{"compound": "CH3C(C)CH* → CH3CC* + CH* on Al/Co-terminated CoAl(110)", "method": "harmonic transition-state theory on optB88-vdW//rev-vdW-DF2", "remark": "the same calculation in rev-vdW-DF2 missed its lab check on barriers", "log10(kf/s⁻¹) at 200 °C": 5.6, "log10(kf/s⁻¹) at 300 °C": 6.9, "log10(kf/s⁻¹) at 400 °C": 7.8, "log10 of the site-normalized backward rate constant in s⁻¹ at unit coverages, 300 °C": 2.2}
{"compound": "the reaction CH2CHC(O)CCHC* → CHCHC(O)CCHC* + H* on Mo(110)", "method": "harmonic transition-state theory on optB88-vdW//rev-vdW-DF2", "remark": "the same calculation in rev-vdW-DF2 missed its lab check on barriers", "log10(kf/s⁻¹) at 200 °C": 7.9, "log10(kf/s⁻¹) at 300 °C": 8.8, "log10(kf/s⁻¹) at 400 °C": 9.5, "log10 of the site-normalized backward rate constant in s⁻¹ at unit coverages, 300 °C": 3.7}
{"compound": "MoSi2(10-11) surface reaction CH3NCH2* → CH3NCH* + H* (hexagonal crystal structure, Si-terminated slab)", "method": "harmonic transition-state theory on optB88-vdW//rev-vdW-DF2", "remark": "the same calculation in rev-vdW-DF2 missed its lab check on barriers", "log10(kf/s⁻¹) at 200 °C": 3.1, "log10(kf/s⁻¹) at 300 °C": 4.8, "log10(kf/s⁻¹) at 400 °C": 6.1, "log10 of the site-normalized backward rate constant in s⁻¹ at unit coverages, 300 °C": 2.8, "log10 of the probability of reaction per surface impingement from the gas at 300 °C": 0.0}
{"compound": "reaction Ti(CH3NCH2)* → Ti* + CH3NCH2* on Al-terminated γ-TiAl(110)", "method": "harmonic transition-state theory on optB88-vdW//rev-vdW-DF2", "remark": "the same calculation in rev-vdW-DF2 missed its lab check on barriers; the surface itself rearranges; a much lower path may exist", "log10(kf/s⁻¹) at 200 °C": -5.0, "log10(kf/s⁻¹) at 300 °C": -1.9, "log10(kf/s⁻¹) at 400 °C": 0.3, "log10 of the site-normalized backward rate constant in s⁻¹ at unit coverages, 300 °C": 7.7}